First-principles data

| formula | symmetry | case | theory | remark | integrated spin density summed over all F sites [electrons] | integrated spin density summed over all H sites [electrons] | integrated spin density summed over all O sites [electrons] | integrated spin density summed over all Si sites [electrons] |
|---|---|---|---|---|---|---|---|---|
| alpha-quartz SiO2 | P3221 | interstitial F next to interstitial H, charge -1, spin 1/2, about C1 symmetry | PBEsol on HSE06 geometries | this charge is never the stable one | 0.01 | 0.77 | 0.21 | 0.01 |